{"formula": "AuTi3H3", "sg": "Pm-3n", "case": "r2SCAN-optimized geometry", "xc": "HSE06 + Boltzmann transport with a constant mean free path", "remark": "not checked against measurements", "[ρ(B) − ρ(0)]/ρ(0) (orbital, B ⊥ J, mean of three axes, Bλ = 100 T nm) [%]": 1.2, "[ρ(B) − ρ(0)]/ρ(0) (orbital, B ⊥ J, mean of three axes, Bλ = 1000 T nm) [%]": 53, "orbital Δρ∥/ρ0 averaged over three axes at Bℓ = 100 T·nm [%]": 0.15, "orbital Δρ∥/ρ0 averaged over three axes at Bℓ = 1000 T·nm [%]": 1.3}
{"formula": "LaRhSi", "sg": "P213", "case": "r2SCAN structure", "xc": "PBEsol + Boltzmann transport with a constant mean free path", "remark": "not checked against measurements", "[ρ(B) − ρ(0)]/ρ(0) (orbital, B ⊥ J, mean of three axes, Bλ = 100 T nm) [%]": 0.85, "[ρ(B) − ρ(0)]/ρ(0) (orbital, B ⊥ J, mean of three axes, Bλ = 1000 T nm) [%]": 44, "orbital Δρ∥/ρ0 averaged over three axes at Bℓ = 100 T·nm [%]": 0.34, "orbital Δρ∥/ρ0 averaged over three axes at Bℓ = 1000 T·nm [%]": 12}